- TiCu3Al2 (space group P6_3/mmc): LAK (remark: doubtful: it includes the strain energy of another functional's geometry) formation energy -0.23 eV/atom
- CaPdO3 (space group P6_3mc): HSE formation energy -1.33 eV/atom
- AcRuCoO6 (space group P312), -2% biaxial strain in the (10-10) plane: r²SCAN volume 12.8 Å³/atom
- TiZr8 (space group P6/mmm): HSE calculated band gap 0.00 eV